{"formula": "ZrO2(-111) (monoclinic, hydroxylated, bridging OH at 4.5 nm⁻²)", "case": "Si atom (bonded to 2 H and 2 N, and to O of the surface) of intact adsorbed SiH2(NHtBu)2, coverage 0.75 per nm²", "xc": "HSE06 ΔSCF on r²SCAN+rVV10 geometries", "remark": "its lab check passed, but had no case like this; a bond of the surface opens", "Si 2p3/2 BE (vs. E_vac of the adsorbate-free surface, one-point calibration to experiment) [eV]": 105.97}
{"formula": "hexagonal NTa", "sg": "P-6m2", "case": "free-standing (0001) slab, 3.03 nm thick,, 21 atomic layers, both faces Ta-terminated", "xc": "PBEsol on rescaled r²SCAN geometries", "remark": "this method missed its lab check on elements' work functions", "WF [eV]": 5.17}
{"formula": "Ta4N5", "sg": "I4/m", "xc": "r²SCAN", "frozen-ion bulk modulus K (uniform strain) [GPa]": 336}
{"formula": "amorphous In-Ga-Zn oxide (In:Ga:Zn = 1:4:1)", "case": "O atom (bonded to 1 In, 1 Ga and 1 Zn; 3.66 Å from the defect) at an O vacancy (charge +2; the missing O was bonded to 1 Ga and 2 Zn; nearest metals Ga at 2.2 Å, Zn at 2.4 Å, Zn at 2.6 Å, Ga at 3.2 Å and Ga at 3.5 Å)", "xc": "r²SCAN", "remark": "such values missed their lab check; a learned potential made the glass; includes a lasting rearrangement of the glass", "nuclear quadrupole coupling constant C_Q of ¹⁷O [MHz]": 5.25, "EFG asymmetry parameter η": 0.61}
{"formula": "perovskite BaTiO3 with 6 Y for Ba and 6 Al for Ti in 8 formula units", "case": "one quasi-random cell, stress-free, space group Cc", "xc": "r²SCAN+rVV10", "remark": "not checked against measurements", "O-projected weight of the valence band edge": 0.91, "Y-projected weight of the valence band edge": 0.07, "Ti-projected weight of the conduction band edge": 0.83, "O-projected weight of the conduction band edge": 0.14}
{"formula": "Ge(110) with top-site H termination (one H per top Ge atom) and 6.6 Br per nm² substituted for H", "case": "1.36 nm² cell", "xc": "r²SCAN+rVV10", "mean net atomic charge (Bader) of added Br with 1 Ge neighbors [e]": -0.42, "mean Br-Ge bond length for added Br bonded to 1 Ge [angstrom]": 2.315}
{"formula": "vacuum-separated ZrO2 (111) slab containing 6 cation planes and constructed from the non-centrosymmetric orthorhombic structure (space group Pca2_1)", "case": "polar axis c, with 1 × (OH⁻ added on the positive face and H⁺ added on the negative face), doped with 1 La for Zr and 1 interstitial H per 46 Å² cell, dopants in the outermost cation layer at the polarization's positive face", "xc": "r²SCAN+rVV10", "remark": "not checked against measurements; sensitive to the arrangement of H", "dopant-induced shift in the vacuum-level step ΔE_vac (P+ surface minus P− surface) [eV]": -0.62}
{"formula": "organosilica glass (SiCOH) with Si:CH3 = 3:1 (model composition Si30C10O55H30)", "case": "reaction Si-O + H2S → Si-SH + H-O of one molecule with one Si-O bond, at one 1.62 Å bond picked for a low transition state, with the attacked Si bonded to 4 O, and the leaving O to 2 Si at an angle of 122° to the bond", "xc": "PBE0-D3(BJ) on r²SCAN+rVV10 geometries", "remark": "barely checked against measurements; the glass is a bond-switching model; probably about 0.2 eV too low, to judge by coupled cluster on molecules", "transition-state energy relative to the gas-phase molecule and pristine glass [eV]": 1.12, "activation energy relative to the molecule's lowest-energy state next to the bond [eV]": 1.60}